Simulation summary

Formula  System  Functional  Remark  Result
Cl-terminated Si(001)-(2×1)  neutral N atom on Si's site, 2.36 nm² slab cell  r²SCAN+rVV10  includes a rearrangement of the surface; the dopant has lost some of that site's bonds  average N–host bond length in the topmost atomic layer 1.80 Å; mean N–host bond distance with N in the 2nd atomic layer 1.81 Å
Ta(CO)$_{4}$ adsorbed on the N-terminated (10-11) surface of ε-TaN  -  rev-vdW-DF2  -  closest Ta(ads)–N(surf) contact 2.13 Å; minimum Ta-Ta bond length between adsorbate and surface 2.91 Å; closest C(ads)–Ta(surf) contact 2.22 Å; closest O(ads)–Ta(surf) contact 2.11 Å; longest Ta-C bond length in the adsorbate 2.37 Å; longest C-O bond length in the adsorbate 1.32 Å